Simulation summary

r2SCAN on HSE06 geometries gives interstitial F next to interstitial F in 4H-SiC (P63mc) (4H polytype, charge -1, spin 1/2, about Cs symmetry, nucleus: C with 4 Si at 1.85 to 1.89 Å, 2.65 Å from the atom with the most spin, mean of 2 alike) (remark: this charge is never the stable one; in a test radical the isotropic part was over 25% off the all-electron value) an A_iso(¹³C) of 29.9 MHz and an axial component b of the carbon-13 hyperfine tensor (A∥ = a + 2b) of 3.77 MHz.